First-principles data

## In-Zn-O in the amorphous phase (In:Zn at. ratio 5:1), In atom (bonded to 5 O; 2.71 Å from the defect) at an O vacancy (charge +2; the missing O was bonded to 3 In; nearest metals In at 2.1 Å, In at 2.1 Å, In at 2.7 Å, Zn at 3.0 Å and In at 3.8 Å)
r²SCAN results
remark: not checked against measurements; a learned potential made the glass; without the cell's charged background, about 0.2 eV higher per unit of positive charge; with the core hole its sign may differ
ΔE_B(In 1s, initial state) with respect to the pristine-film In average: 0.42 eV
ΔE_B(In 1s, initial state) with respect to the same site in the defect-free cell: 0.43 eV